With r2SCAN meta-GGA, we obtain for the (131) surface of ThZr2N4 (Cmcm) an E_surf of 1.45 J/m2.
With r2SCAN meta-GGA, we obtain for the Be2GaN4P(120) surface (Pmn2_1) an E_surf of 1.62 J/m2.